PdCoLiO₄ (Imma)
functional: r²SCAN+U
hole effective mass along a: 3.2 m₀
hole effective mass along the b axis: 5.3 m₀
hole effective mass along c: 5.9 m₀

SnCuTe₂ (P2/m)
functional: r²SCAN+rVV10
imaginary part of the interband dielectric function at 0.5 eV: 29
imaginary part of the interband dielectric function at 0.75 eV: 22
imaginary part of the interband dielectric function at 1 eV: 16
imaginary part of the interband dielectric function at 1.25 eV: 15
imaginary part of the interband dielectric function at 1.5 eV: 14
imaginary part of the interband dielectric function at 2 eV: 15

Y3Zn8Ga3 (Immm)
functional: r²SCAN
gallium 4p occupation number per atom: 2.8
occupied Ga 4p band center relative to the Fermi level: -3.13 eV

Y2Rh3Pt (R-3m)
functional: r²SCAN
mean Bader basin volume V_Bader of Y: 14.6 Å³
mean Bader basin volume V_Bader of Rh: 18.8 Å³
mean Bader basin volume V_Bader of Pt: 21.2 Å³